Computed values

1. Cu2TiSe2Te in Imm2, #44, ε_biax = -3% in the (001) plane: SCAN+rVV10 electron effective mass 0.96 m_e
2. silver tetracyanoborate (AgBC4N4) in P-43m, #215, uniaxial strain ∥ [001]: +0.8%: r²SCAN electron effective mass 2.56 m_e
3. Tm3PbGe in Pm-3m, #221: r²SCAN near-Fermi-level density of states (DOS, window half-width ≈ 0.2 eV) 3.003 states/eV per atom, degree of spin polarisation around EF -95.25 %, maximum local spin moment 1.557 μB
4. Mg2LaBiO6 in R3, #146: GGA-PBEsol ΔHf -2.3 eV per atom
5. V2WO8 in P1, #1, ordered Cm structure with 20% unlike-atom pairs: HSE calculated VBM–CBM gap 2.3 eV
6. CsNa2VSe4 in I-42m, #121: r²SCAN electron effective mass 1.09 m_e
7. Sc4SeTe2 in R-3m, #166: GGA-PBEsol ΔHf -1.1 eV per atom
8. SrPdP in P63/mmc, #194: MACE-MPA-0 (machine-learned potential) softest optical mode frequency at q = 0 (negative if unstable) 66.07 1/cm
9. CuGa2PS2 in I-4m2, #119, uniaxial strain ∥ [001]: +4.5%: HSE electron effective mass 0.19 m_e
10. UAsTe in P4/nmm, +3% biaxial strain in the (001) plane: MS0 calculated VBM–CBM gap 0.0 eV; vs lab value: unstrained UAsTe (UGeTe type, I4/mmm): band gap 0 eV (metallic, no gap)
11. TaVPd in P4mm, #99, at 3 GPa: r²SCAN a 3.155 Å, c-axis length 9.182 Å, mass per unit volume 12.29 g/cm³, average nearest-neighbor distance ⟨dNN⟩ 2.654 Å, shortest Ta–neighbor distance in the first coordination shell 2.689 Å, first-shell Ta bond distance (max.) 3.198 Å
12. Ge2Bi2Se5, freestanding sheet: TASK E_vac − E_CBM 4.3 eV
13. C14H8Se2 in P21/c: DFT-LDA electron effective mass 2.17 m_e
14. MnRu2As in P4/mmm, #123, ↑↑↓: rVV10 (remark: doubtful) energy relative to the solution from a ferromagnetic initial guess 57.14 meV per Mn atom
15. C6H6N2O4S in Cc, +2.25% shear strain between [001] and [010]: MACE-MPA-0+D3(BJ) (machine-learned potential) (remark: doubtful: it relaxed to a cell whose proportions differ from the given one's by over 8%) energy difference ΔE with respect to the unstrained lattice 0.075 meV/atom, stress in shear 0.090 GPa
16. CoCr2Se4 in C2/m, +3% biaxial strain in the (001) plane, other dimensions held: OFR2 net spin moment 1.0 Bohr magnetons per atom